LDA run on Sc2Ni2Se7 (Fd-3m) finished: density of states within about 0.4 eV of the Fermi energy = 0.426 states/eV per atom
LDA run on HgNaF₃ (R3c) (remark: doubtful) finished: hole conductivity effective mass (directional harmonic mean) = 2.248 mₑ